Calculated properties

Q: What does SevenNet-0 (machine-learned potential) give for CoLiRbSe2 (space group I-4m2) (remark: not the ground state)?
A: The c44 is 8.71 GPa, the VRH Poisson's ratio is 0.284, the polycrystalline longitudinal sound velocity is 2.862 km/s, the v_t (polycrystal) is 1.572 km/s and the θ_D from elastic constants is 181.3 K.

Task: estimate the PET-OMat-S (machine-learned potential) result for NaLuSe2 (space group R-3m).
Answer: c44 20.73 GPa, VRH Poisson's ratio 0.236, polycrystalline longitudinal sound velocity 3.526 km/s, v_t (polycrystal) 2.072 km/s and θ_D from elastic constants 233.7 K

Task: estimate the LDA result for InRhZrMg (space group F-43m).
Answer: c44 93.92 GPa, VRH Poisson's ratio 0.329, polycrystalline longitudinal sound velocity 5.128 km/s, v_t (polycrystal) 2.591 km/s and θ_D from elastic constants 334.8 K

Q: What does GGA-PBEsol give for aluminium (space group P6/mmm)?
A: The c44 is -5.40 GPa.

Task: estimate the MACE-MPA-0 (machine-learned potential) result for NiPd5 (space group P-62m).
Answer: c44 40.48 GPa, VRH Poisson's ratio 0.356, polycrystalline longitudinal sound velocity 4.407 km/s, v_t (polycrystal) 2.082 km/s and θ_D from elastic constants 283.7 K

Q: What does PET-OMat-S (machine-learned potential) give for ytterbium oxysulfide (space group P-3m1) (at 3 GPa)?
A: The c44 is 87.24 GPa, the VRH Poisson's ratio is 0.284, the polycrystalline longitudinal sound velocity is 5.097 km/s, the v_t (polycrystal) is 2.797 km/s and the θ_D from elastic constants is 374.1 K.

Task: estimate the r²SCAN result for La2Pt5Si2 (space group P4/mmm) (on the lattice of Y2Pt5Si2).
Answer: c44 90.49 GPa, VRH Poisson's ratio 0.378, polycrystalline longitudinal sound velocity 4.482 km/s, v_t (polycrystal) 1.984 km/s and θ_D from elastic constants 258.6 K

Q: What does r²SCAN give for Co3FeSc2 (space group R-3m) (remark: doubtful)?
A: The c44 is 40.41 GPa, the local orbital moment on the most magnetic species is 0.038 μ_B, the VRH Poisson's ratio is 0.361, the polycrystalline longitudinal sound velocity is 5.495 km/s, the v_t (polycrystal) is 2.561 km/s and the θ_D from elastic constants is 357.1 K.

Q: What does r2SCAN+rVV10 give for cinnabar-type mercury oxide?
A: The c44 is 17.22 GPa and the VRH Poisson's ratio is 0.340.

Q: What does PET-MAD-S 1.6 (machine-learned potential) give for KLaF4 (space group P4/mmm) (on the lattice of LaAgF4)?
A: The c44 is 29.57 GPa, the VRH Poisson's ratio is 0.317, the polycrystalline longitudinal sound velocity is 5.289 km/s, the v_t (polycrystal) is 2.737 km/s and the θ_D from elastic constants is 363.3 K.

Task: estimate the PET-MAD-S 1.6 (machine-learned potential) result for Ba2IrRhSb2F2 (space group P-4m2).
Answer: c44 35.69 GPa, VRH Poisson's ratio 0.316, polycrystalline longitudinal sound velocity 3.362 km/s, v_t (polycrystal) 1.743 km/s and θ_D from elastic constants 204.9 K

Task: estimate the GGA-PBEsol result for Zr3S (space group P6322).
Answer: c44 43.79 GPa, VRH Poisson's ratio 0.347, polycrystalline longitudinal sound velocity 5.388 km/s, v_t (polycrystal) 2.610 km/s and θ_D from elastic constants 316.2 K

Task: estimate the PET-MAD-S 1.6 (machine-learned potential) result for calcium molybdenum oxide (space group I41/a) (at 16 GPa).
Answer: c44 48.89 GPa, VRH Poisson's ratio 0.414, polycrystalline longitudinal sound velocity 6.231 km/s, v_t (polycrystal) 2.384 km/s and θ_D from elastic constants 358.8 K
As measured, CaMoO4 (I41/a) at ambient pressure has a C44 of 36.9 GPa (single crystal, 293 K), a Poisson's ratio of 0.291 (293 K, Hill average from single-crystal elastic constants), a longitudinal speed of sound of 5.634 km/s (293 K, Hill average from single-crystal elastic constants), a transverse speed of sound of 3.06 km/s (293 K, Hill average from single-crystal elastic constants) and a Debye temperature of 432.8 K (298 K, from elastic constants, Hill average from single-crystal elastic constants, ultrasonic pulse).

Task: estimate the PET-OMat-S (machine-learned potential) result for MoCr4Ta5 (space group P4/mmm).
Answer: c44 46.71 GPa, VRH Poisson's ratio 0.367, polycrystalline longitudinal sound velocity 4.753 km/s, v_t (polycrystal) 2.175 km/s and θ_D from elastic constants 294.1 K

Q: What does SevenNet-0 (machine-learned potential) give for Mo3Ta4Nb2 (space group P-3m1)?
A: The c44 is 28.15 GPa, the VRH Poisson's ratio is 0.440, the polycrystalline longitudinal sound velocity is 4.454 km/s, the v_t (polycrystal) is 1.458 km/s and the θ_D from elastic constants is 190.8 K.

Task: estimate the GGA-PBEsol result for CsRbReO4 (space group I-4).
Answer: c44 1.75 GPa and VRH Poisson's ratio 0.417

Task: estimate the PET-OMAD-S (machine-learned potential) result for Ir2Mo3 (space group P4/mmm).
Answer: c44 75.49 GPa, VRH Poisson's ratio 0.347, polycrystalline longitudinal sound velocity 5.254 km/s, v_t (polycrystal) 2.541 km/s and θ_D from elastic constants 346.4 K

Task: estimate the PET-OMat-S (machine-learned potential) result for BiTlKH (space group P3m1) (on the lattice of KInBiH).
Answer: c44 10.48 GPa, VRH Poisson's ratio 0.296, polycrystalline longitudinal sound velocity 2.206 km/s, v_t (polycrystal) 1.187 km/s and θ_D from elastic constants 126.0 K

Q: What does SevenNet-0 (machine-learned potential) give for Ni3Zr5 (space group P4/mmm)?
A: The c44 is 17.66 GPa, the VRH Poisson's ratio is 0.427, the polycrystalline longitudinal sound velocity is 4.371 km/s, the v_t (polycrystal) is 1.563 km/s and the θ_D from elastic constants is 200.8 K.

Q: What does PET-MAD-S 1.6 (machine-learned potential) give for TcKCl6 (space group R-3m)?
A: The c44 is 8.28 GPa, the VRH Poisson's ratio is 0.355, the polycrystalline longitudinal sound velocity is 3.085 km/s, the v_t (polycrystal) is 1.462 km/s and the θ_D from elastic constants is 165.5 K.

Q: What does MACE-MPA-0+D3(BJ) (machine-learned potential) give for La2Y2O4I3Br (space group I4mm)?
A: The c44 is 16.78 GPa and the VRH Poisson's ratio is 0.206.

Q: What does GGA-PBEsol give for Pd6AuAg (space group P4/mmm)?
A: The c44 is 83.82 GPa, the VRH Poisson's ratio is 0.359, the polycrystalline longitudinal sound velocity is 4.534 km/s, the v_t (polycrystal) is 2.125 km/s and the θ_D from elastic constants is 288.3 K.

Task: estimate the PET-OMat-S (machine-learned potential) result for Al3Ni2Ir3Ti2 (space group P4mm).
Answer: c44 88.05 GPa, VRH Poisson's ratio 0.316, polycrystalline longitudinal sound velocity 5.353 km/s, v_t (polycrystal) 2.777 km/s and θ_D from elastic constants 387.3 K

Task: estimate the MACE-MPA-0 (machine-learned potential) result for Ag5SbO4Se (space group P4/nmm).
Answer: c44 3.75 GPa, VRH Poisson's ratio 0.402, polycrystalline longitudinal sound velocity 2.901 km/s, v_t (polycrystal) 1.174 km/s and θ_D from elastic constants 150.6 K

Task: estimate the PET-OMat-S (machine-learned potential) result for Y4Pd2ZnGa (space group R-3m).
Answer: c44 19.67 GPa, VRH Poisson's ratio 0.363, polycrystalline longitudinal sound velocity 3.950 km/s, v_t (polycrystal) 1.831 km/s and θ_D from elastic constants 217.8 K

Q: What does HSE give for CdAg4Sc5 (space group P4/mmm)?
A: The c44 is 54.07 GPa, the VRH Poisson's ratio is 0.302, the polycrystalline longitudinal sound velocity is 4.559 km/s, the v_t (polycrystal) is 2.429 km/s and the θ_D from elastic constants is 294.7 K.

Q: What does SevenNet-l3i5 (machine-learned potential) give for Pt5SnSb (space group P4/mmm)?
A: The c44 is 38.84 GPa, the VRH Poisson's ratio is 0.403, the polycrystalline longitudinal sound velocity is 3.723 km/s, the v_t (polycrystal) is 1.500 km/s and the θ_D from elastic constants is 192.4 K.

Q: What does PET-OMat-S (machine-learned potential) give for Ru8V (space group I4/mmm)?
A: The c44 is 187.2 GPa, the VRH Poisson's ratio is 0.288, the polycrystalline longitudinal sound velocity is 6.333 km/s, the v_t (polycrystal) is 3.454 km/s and the θ_D from elastic constants is 478.2 K.

Q: What does MACE-MPA-0 (machine-learned potential) give for Al3Ir2Ru4Ti3 (space group P-3m1)?
A: The c44 is 121.8 GPa, the VRH Poisson's ratio is 0.289, the polycrystalline longitudinal sound velocity is 6.330 km/s, the v_t (polycrystal) is 3.446 km/s and the θ_D from elastic constants is 472.0 K.

Q: What does SevenNet-l3i5 (machine-learned potential) give for Mg2Sc3AlO8 (space group R-3m)?
A: The c44 is 66.24 GPa, the VRH Poisson's ratio is 0.286, the polycrystalline longitudinal sound velocity is 8.349 km/s, the v_t (polycrystal) is 4.571 km/s and the θ_D from elastic constants is 669.7 K.

Task: estimate the GGA-PBEsol result for V2Ce (space group P6/mmm).
Answer: c44 -8.09 GPa

Task: estimate the MACE-MPA-0 (machine-learned potential) result for Ni7Fe (space group P-6m2).
Answer: c44 71.95 GPa, VRH Poisson's ratio 0.311, polycrystalline longitudinal sound velocity 6.050 km/s, v_t (polycrystal) 3.168 km/s and θ_D from elastic constants 474.3 K